Simulation summary

When rhombohedral MoS<sub>2</sub> (+3.6% [11-20] uniaxial strain) is calculated with PET-OMat-S+D3(BJ) (machine-learned potential), the softest optical mode frequency at q = 0 (negative if unstable) is 278.1 cm-1.
We ran r²SCAN on hexagonal ReB<sub>2</sub> (+1% [1-100] uniaxial strain) and found that its softest optical mode frequency at q = 0 (negative if unstable) is 151.1 cm-1.
We ran PBE on Sr2BiNbO6 (space group Pmm2) (at 8 GPa) and found that its electron effective mass m* is 1.39 m0.
We ran SevenNet-0 (machine-learned potential) on GaIn<sub>4</sub>P<sub>4</sub>As (space group R3m) and found that its G<sub>Hill</sub> is 23.93 GPa, its polycrystalline Young's modulus (Hill) is 62.43 GPa, its C<sub>11</sub> is 90.29 GPa, its C<sub>12</sub> is 37.68 GPa, its C<sub>13</sub> is 33.48 GPa and its C<sub>33</sub> is 89.80 GPa.